Calculated properties

r²SCAN predicts that Ga8Ni3Ca3 (Immm) has an interband ε2 (3 eV) of 15 and an interband ε2 (5 eV) of 7.1.
r²SCAN gives Mn3TiSe6 (R3) (remark: metallic, and in good metals electrons carry most of the heat) a bulk over shear modulus of 2.77, a longitudinal sound speed of 4.38 km/s, a transverse sound speed of 2.17 km/s, a mean sound speed of 2.43 km/s, a Debye temperature of 261 K and a minimum lattice thermal conductivity of 0.63 W/(m K).